Simulation summary

Crystal & Symmetry & Theory & Result \\
\hline
Cu₂GdZn₃ & P6/mmm & DFT-r2SCAN & size of the Cu NMR quadrupolar coupling CQ 12.4 MHz; highest nuclear quadrupole resonance frequency of copper 6.19 MHz; Vzz at the Zn nucleus -3.50 ×10²¹ V/m²; quadrupole asymmetry parameter for zinc 0.69; size of the Zn NMR quadrupolar coupling CQ 10.3 MHz; highest nuclear quadrupole resonance frequency of zinc 2.87 MHz \\
CaCs₂F₁₂Zn₃ & R3̄m & DFT-r2SCAN & size of the Ca NMR quadrupolar coupling CQ 2.89 MHz; highest nuclear quadrupole resonance frequency of calcium 0.619 MHz; Vzz at the Zn nucleus -0.93 ×10²¹ V/m²; quadrupole asymmetry parameter for zinc 0.38; size of the Zn NMR quadrupolar coupling CQ 2.73 MHz; highest nuclear quadrupole resonance frequency of zinc 0.798 MHz \\
Al₉EuNi & P6₃/mmc & DFT-r2SCAN & size of the Ni NMR quadrupolar coupling CQ 0.174 MHz; highest nuclear quadrupole resonance frequency of nickel 0.098 MHz \\
LaMg2AuGa & I4mm & DFT-r2SCAN & size of the Mg NMR quadrupolar coupling CQ 2.24 MHz; highest nuclear quadrupole resonance frequency of magnesium 0.628 MHz; Vzz at the Ga nucleus 2.87 ×10²¹ V/m²; quadrupole asymmetry parameter for gallium 0.00; size of the Ga NMR quadrupolar coupling CQ 11.9 MHz; highest nuclear quadrupole resonance frequency of gallium 5.94 MHz \\
O₆Re₂Sc & P2₁/c & DFT-r2SCAN & size of the Re NMR quadrupolar coupling CQ 454 MHz; highest nuclear quadrupole resonance frequency of rhenium 131 MHz \\
Cu₂Pt₃Ti₂ & C2/m & DFT-r2SCAN & size of the Cu NMR quadrupolar coupling CQ 13.7 MHz; highest nuclear quadrupole resonance frequency of copper 7.08 MHz \\
F₇LiSb₂ & Pnma & r2SCAN+rVV10 & size of the Sb NMR quadrupolar coupling CQ 473 MHz; highest nuclear quadrupole resonance frequency of antimony 142 MHz \\
NiAuSb2 & P-3m1 & DFT-r2SCAN & size of the Sb NMR quadrupolar coupling CQ 52.9 MHz; highest nuclear quadrupole resonance frequency of antimony 15.9 MHz \\
Ga₃Ge₂RhSc₃ & P6̄2m & DFT-r2SCAN & size of the Ge NMR quadrupolar coupling CQ 39.7 MHz; highest nuclear quadrupole resonance frequency of germanium 6.61 MHz \\
Bi₂RuZr₆ & P6̄2m & DFT-r2SCAN & size of the Bi NMR quadrupolar coupling CQ 13.0 MHz; highest nuclear quadrupole resonance frequency of bismuth 2.17 MHz \\
GaMg₂RuSr & P4/mmm & DFT-r2SCAN & size of the Mg NMR quadrupolar coupling CQ 16.3 MHz; highest nuclear quadrupole resonance frequency of magnesium 4.84 MHz; Vzz at the Ru nucleus -5.83 ×10²¹ V/m²; quadrupole asymmetry parameter for ruthenium 0.00; size of the Ru NMR quadrupolar coupling CQ 64.8 MHz; highest nuclear quadrupole resonance frequency of ruthenium 19.4 MHz \\
Bi₂K₂Sc₂Se & I4/mmm & r2SCAN+rVV10 & size of the Sc NMR quadrupolar coupling CQ 20.9 MHz; highest nuclear quadrupole resonance frequency of scandium 4.13 MHz; Vzz at the Bi nucleus -6.09 ×10²¹ V/m²; quadrupole asymmetry parameter for bismuth 0.00; size of the Bi NMR quadrupolar coupling CQ 62.1 MHz; highest nuclear quadrupole resonance frequency of bismuth 10.4 MHz \\
Ca3ZrNb2N6 & C2/m & DFT-r2SCAN & size of the Nb NMR quadrupolar coupling CQ 10.2 MHz; highest nuclear quadrupole resonance frequency of niobium 1.70 MHz \\
Cu₄Ge₃PdSr₂ & P4̄m2 & DFT-r2SCAN & size of the Pd NMR quadrupolar coupling CQ 86.6 MHz; highest nuclear quadrupole resonance frequency of palladium 26.0 MHz \\
TiNbAs2 & P-3m1 & DFT-r2SCAN & size of the Nb NMR quadrupolar coupling CQ 59.4 MHz; highest nuclear quadrupole resonance frequency of niobium 9.89 MHz; Vzz at the As nucleus -0.45 ×10²¹ V/m²; quadrupole asymmetry parameter for arsenic 0.02; size of the As NMR quadrupolar coupling CQ 3.38 MHz; highest nuclear quadrupole resonance frequency of arsenic 1.69 MHz \\
CsI₃LiTl & Cmcm & r2SCAN+rVV10 & size of the Li NMR quadrupolar coupling CQ 0.060 MHz; highest nuclear quadrupole resonance frequency of lithium 0.030 MHz; Vzz at the Tl nucleus -3.61 ×10²¹ V/m²; quadrupole asymmetry parameter for thallium 0.28 \\
Sc2Ni3Ru & P63/mmc & DFT-r2SCAN & size of the Ni NMR quadrupolar coupling CQ 7.45 MHz; highest nuclear quadrupole resonance frequency of nickel 3.73 MHz; Vzz at the Ru nucleus -2.23 ×10²¹ V/m²; quadrupole asymmetry parameter for ruthenium 0.00; size of the Ru NMR quadrupolar coupling CQ 24.8 MHz; highest nuclear quadrupole resonance frequency of ruthenium 7.43 MHz \\
Ca₂Cl₂CuO₁₀Po₄ & P1̄ & r2SCAN+U & size of the Cu NMR quadrupolar coupling CQ 61.8 MHz; highest nuclear quadrupole resonance frequency of copper 31.0 MHz; Vzz at the Cl nucleus -3.42 ×10²¹ V/m²; quadrupole asymmetry parameter for chlorine 0.45; size of the Cl NMR quadrupolar coupling CQ 6.76 MHz; highest nuclear quadrupole resonance frequency of chlorine 3.49 MHz \\
Ga₃RhRu₂Sc₃ & P6̄2m & DFT-r2SCAN & size of the Ru NMR quadrupolar coupling CQ 58.4 MHz; highest nuclear quadrupole resonance frequency of ruthenium 17.5 MHz; Vzz at the Rh nucleus 8.84 ×10²¹ V/m²; quadrupole asymmetry parameter for rhodium 0.00; Vzz at the Ga nucleus 5.41 ×10²¹ V/m²; quadrupole asymmetry parameter for gallium 0.13 \\
F₉K₃Li₂Ru & P3̄m1 & DFT-r2SCAN & size of the Ru NMR quadrupolar coupling CQ 281 MHz; highest nuclear quadrupole resonance frequency of ruthenium 84.4 MHz \\
NScTi₂Zn & P4/mmm & DFT-r2SCAN & size of the Ti NMR quadrupolar coupling CQ 57.7 MHz; highest nuclear quadrupole resonance frequency of titanium 12.3 MHz; Vzz at the Zn nucleus 0.22 ×10²¹ V/m²; quadrupole asymmetry parameter for zinc 0.00; size of the Zn NMR quadrupolar coupling CQ 0.648 MHz; highest nuclear quadrupole resonance frequency of zinc 0.194 MHz \\
Br₃SbSr₂Yb & P4/mmm & r2SCAN+rVV10 & size of the Sb NMR quadrupolar coupling CQ 61.3 MHz; highest nuclear quadrupole resonance frequency of antimony 18.4 MHz \\
Cu₂GaO₇SmSr₂ & Ima2 & r2SCAN+U & size of the Cu NMR quadrupolar coupling CQ 56.5 MHz; highest nuclear quadrupole resonance frequency of copper 28.3 MHz; Vzz at the Ga nucleus -9.21 ×10²¹ V/m²; quadrupole asymmetry parameter for gallium 0.16; size of the Ga NMR quadrupolar coupling CQ 38.1 MHz; highest nuclear quadrupole resonance frequency of gallium 19.1 MHz \\
In₆LaNi₄ & I4̄2m & DFT-r2SCAN & size of the Ni NMR quadrupolar coupling CQ 7.88 MHz; highest nuclear quadrupole resonance frequency of nickel 4.37 MHz \\
CMg₂SbSc & P4/mmm & DFT-r2SCAN & size of the Mg NMR quadrupolar coupling CQ 23.4 MHz; highest nuclear quadrupole resonance frequency of magnesium 6.99 MHz; Vzz at the C nucleus -1.69 ×10²¹ V/m²; quadrupole asymmetry parameter for carbon 0.00; Vzz at the Sb nucleus -3.30 ×10²¹ V/m²; quadrupole asymmetry parameter for antimony 0.00 \\
KO₆SbTe & P312 & DFT-r2SCAN & size of the Sb NMR quadrupolar coupling CQ 65.7 MHz; highest nuclear quadrupole resonance frequency of antimony 19.7 MHz; Vzz at the Te nucleus 3.63 ×10²¹ V/m²; quadrupole asymmetry parameter for tellurium 0.00; Vzz at the O nucleus 11.0 ×10²¹ V/m²; quadrupole asymmetry parameter for oxygen 0.86 \\
MnMoO₆Te & P2₁2₁2 & r2SCAN+U+rVV10 & size of the Mo NMR quadrupolar coupling CQ 4.74 MHz; highest nuclear quadrupole resonance frequency of molybdenum 1.32 MHz; Vzz at the Te nucleus -50.7 ×10²¹ V/m²; quadrupole asymmetry parameter for tellurium 0.66 \\
BaAuAl2Sn & I4mm & DFT-r2SCAN & size of the Al NMR quadrupolar coupling CQ 8.39 MHz; highest nuclear quadrupole resonance frequency of aluminum 2.51 MHz \\
MoNbTi & I4mm & DFT-r2SCAN & size of the Nb NMR quadrupolar coupling CQ 8.06 MHz; highest nuclear quadrupole resonance frequency of niobium 1.34 MHz; Vzz at the Mo nucleus 1.05 ×10²¹ V/m²; quadrupole asymmetry parameter for molybdenum 0.00; size of the Mo NMR quadrupolar coupling CQ 0.560 MHz; highest nuclear quadrupole resonance frequency of molybdenum 0.168 MHz \\
Ga₃Rh₄Sr₂Zn & P4̄m2 & DFT-r2SCAN & size of the Zn NMR quadrupolar coupling CQ 3.45 MHz; highest nuclear quadrupole resonance frequency of zinc 1.03 MHz \\
CaLaMg₁₇ & R3m & DFT-r2SCAN & size of the La NMR quadrupolar coupling CQ 2.90 MHz; highest nuclear quadrupole resonance frequency of lanthanum 0.621 MHz \\
KBrO3 & R3m & DFT-r2SCAN & size of the Br NMR quadrupolar coupling CQ 348 MHz; highest nuclear quadrupole resonance frequency of bromine 174 MHz; Vzz at the O nucleus 19.1 ×10²¹ V/m²; quadrupole asymmetry parameter for oxygen 0.07; size of the O NMR quadrupolar coupling CQ 11.8 MHz; highest nuclear quadrupole resonance frequency of oxygen 3.54 MHz \\